Calculated properties

| formula | space group | system | functional | remark | substitution energy E_sub [eV] |
|---|---|---|---|---|---|
| rutile ruthenium dioxide | - | fluorine replacing oxygen, 1 in 16 | r2SCAN meta-GGA | - | -0.78 |
| Ge₂SiC | P-4m2 | aluminum replacing germanium, 1 in 16 | DFT-LDA | doubtful: it includes the strain energy of another functional's geometry | -0.48 |
| cubic zirconium oxysulfide | - | nitrogen replacing sulfur, 1 in 8 | WC | doubtful: it includes the strain energy of another functional's geometry | 2.94 |
| Ti4AlC2As | P-6m2 | Ga substituting for Al, 1 in 4 | PET-OMAD-S (machine-learned potential) | - | -0.27 |
| diamond cubic Si | Fd-3m | In substituting for Si, 1 in 54 | MACE-MPA-0 (machine-learned potential) | - | 1.23 |
| Cd₂SeSO₈ | Pm | silver replacing cadmium (site 2 of 2), 1 in 4 | r2SCAN meta-GGA | doubtful: it includes the strain energy of another functional's geometry | 3.28 |
| Al4TeSeS2 | P3m1 | Si substituting for Al (site 3 of 4), 1 in 16 | PBE+D3(BJ) | - | 1.89 |
| HfNbC2 | R-3m | Mo substituting for Nb, 1 in 7 | DFT (PBEsol) | - | 1.30 |
| gamma′-Co₃Nb | - | tantalum replacing niobium, 1 in 8 | DFT (PBE) | doubtful: it includes the strain energy of another functional's geometry | -0.21 |
| HgRh₂Li₄Si | R3m | indium replacing silicon, 1 in 4 | DFT (PBE) | doubtful: it includes the strain energy of another functional's geometry | 0.81 |
| SiC | P3m1 | P substituting for Si (site 3 of 5), 1 in 20 | DFT (PBE) | - | 1.77 |
| WNbS₂Te₂ | P-6m2 | indium replacing tungsten, 1 in 4 | optB88-vdW | - | 2.75 |
| SnTiMn₂O₆ | R3 | bismuth replacing titanium, 1 in 4 | r2SCAN meta-GGA | doubtful: it includes the strain energy of another functional's geometry | 7.26 |
| maslovite (BiPtTe) | - | bromine replacing tellurium, 1 in 8 | SevenNet-l3i5 (machine-learned potential) | - | 0.52 |
| Zn₄RbAs₃ | P4/mmm | cesium replacing rubidium, 1 in 4 | DFT-LDA | doubtful: it includes the strain energy of another functional's geometry | -0.12 |
| TiTaC | Imma | V substituting for Ti, 1 in 8 | r2SCAN meta-GGA | - | 0.45 |